hydroxylated monoclinic HfO2(001), with 7.6 bridging OH per nm², etch step HF(g) → F (on 1 Hf) + H (on 1 O) (HF splitting its H-F bond, starting over Hf and O), 1.06 nm² cell by rev-vdW-DF2//r2SCAN+rVV10 (remark: not checked against measurements) -> ΔE_rxn (separated reactants → product) -1.42 eV
reaction MoCp2Cl2* + Al(CH3)2* → MoCp2Cl* + Al(CH3)2Cl* on Mo(110) by rev-vdW-DF2 (remark: this method puts whole depositions too far uphill) -> ΔE_r (each adsorbed species calculated separately) -2.86 eV
the reaction CH2CCHCH* → CHCHCCH* + H* on Ru(10-15) by r2SCAN+rVV10//rev-vdW-DF2 (remark: not checked against measurements) -> ΔE_r (each adsorbed species calculated separately) -0.35 eV
the reaction TiF4* + Si* → TiF3* + SiF* on Si-terminated C54-TiSi2(111) by RPBE//rev-vdW-DF2 (remark: this method puts whole depositions too far uphill; the surface itself rearranges) -> ΔE_r (each adsorbed species calculated separately) 0.14 eV
amorphous Hf2Si2O5N2 network, reaction Si-N + HF → Si-F + H-N of one molecule with one Si-N bond, one representative 1.7 Å bond, attacked Si coordinated by 2 O and 2 N, leaving N by 3 Si at 122° and 123° to that bond by rev-vdW-DF2 on r2SCAN+rVV10 geometries (remark: the same calculation in r2SCAN+rVV10 missed its lab check on reaction energies; a learned potential made the glass; the search is unsure in glasses with a metal; the attacked bond doesn't fully break) -> ΔE_rxn (vs. free molecule + empty glass, negative = favourable) -0.20 eV
H-terminated Si(001)-(2×1) except at the reaction site, reaction SiH2CH3* + H* → SiH2* + CH4(g) (elimination from an adsorbed fragment; the group's CH3 leaves with the other site's H) at neighbouring atoms of two dimers in one row (Ge-SiH2CH3 and Ge-H), slab model with a 2.36 nm² lateral cell by RPBE//r2SCAN+rVV10 (remark: not checked against measurements; the path's product lies well above the lowest) -> energy change of reaction, final state = separated products 1.66 eV, reaction energy, final state = products on the surface before desorption 1.79 eV, product desorption energy -0.12 eV
the reaction SiF2CH3* → CH3* + SiF2* on W(110) by rev-vdW-DF2 (remark: not checked against measurements) -> ΔE_r (each adsorbed species calculated separately) -0.24 eV
elementary step CH3CNHCH* + * → CH3CNHC* + H* on Rh(111) by optB88-vdW//rev-vdW-DF2 (remark: not checked against measurements) -> ΔE_r (each adsorbed species calculated separately) 0.25 eV
amorphous Al2O3 network, reaction Al-O + HCl → Al-Cl + H-O of one molecule with one Al-O bond, representative scissile bond of 1.77 Å, attacked Al center 5-fold coordinated by O, departing O 3-fold by Al, angled 130° and 134° from that bond by rev-vdW-DF2 on r2SCAN+rVV10 geometries (remark: the same calculation in r2SCAN+rVV10 missed its lab check on reaction energies; a learned potential made the glass; other bonds change too; the search is unsure in glasses with a metal; the molecule falls apart with no barrier; the attacked bond doesn't fully break; counted from a lower form of the glass) -> ΔE_rxn (vs. free molecule + empty glass, negative = favourable) 2.60 eV
TiH_ad → Ti_ad + H_ad on TiN (100) (N/Ti termination) by r2SCAN+rVV10//rev-vdW-DF2 (remark: this method puts whole depositions too far uphill) -> ΔE_r (each adsorbed species calculated separately) 1.07 eV
the reaction Ir(hfac)* → Ir* + hfac* on Ir(211), hfac: hexafluoroacetylacetonate by optB88-vdW//rev-vdW-DF2 (remark: this method puts whole depositions too far uphill) -> ΔE_r (each adsorbed species calculated separately) -0.02 eV
elementary step C2H6* → C2H5* + H* on the Si-terminated (011) surface of MnP-type RhSi (axes b < a < c) by r2SCAN+rVV10//rev-vdW-DF2 (remark: not checked against measurements) -> ΔE_r (each adsorbed species calculated separately) -0.42 eV
amorphous SiO2 network, reaction Si-O + HF → Si-F + H-O of one molecule with one Si-O bond, average of 3 typical bonds by r2SCAN on r2SCAN+rVV10 geometries (remark: the same calculation in r2SCAN+rVV10 missed its lab check on reaction energies; a learned potential made the glass) -> ΔE_rxn (vs. free molecule + empty glass, negative = favourable) 0.37 eV
hydroxylated m-ZrO2(-111) slab carrying 4.5 bridging OH per nm², reaction [C4H9S]* + MoCl5 → Cl* + [C4H9S]MoCl4 at a full inhibitor layer of butanethiol (bound by BuSH + OH* → C4H9S* + H2O; 3.0 per nm²), 1.33 nm² of surface per supercell by HSE06-D3(BJ)//r2SCAN+rVV10 (remark: not checked against measurements; in the adsorbed product the ligand only bridges to the surface) -> reaction energy from the separated reactants to the adsorbed products -2.45 eV
a-Si3N4 surface bearing 4.3 NH2 groups and 4.3 NH groups per nm², reaction NH2* + pyrrole → NC4H4* + NH3, 1.16 nm² of surface per supercell by ωB97M-V//r2SCAN+rVV10 with a CCSD(T) cluster correction (remark: not checked against measurements; its edge-sharing tetrahedra may be unusually reactive; one patch of a glass that a learned potential made; the slab has a lower form) -> reaction energy from the separated reactants to the adsorbed products -0.66 eV, reaction energy from the separated reactants to the separated products -0.45 eV, by-product desorption energy 0.21 eV
low-k organosilicate glass (SiCOH) with a 2:3 CH3:Si ratio (Si27C18O45H54 supercell), reaction Si-O + H2 → Si-H + H-O of one molecule with one Si-O bond, site selected for a low-energy activated complex, Si–O distance 1.64 Å, first shell of 3 O and 1 C for the attacked Si and 2 Si for the leaving O, Si–O–Si = 127° by PBE0-D3(BJ) on r2SCAN+rVV10 geometries (remark: the same calculation in r2SCAN+rVV10 missed its lab check on reaction energies; the glass is a bond-switching model) -> ΔE_rxn (vs. free molecule + empty glass, negative = favourable) 0.98 eV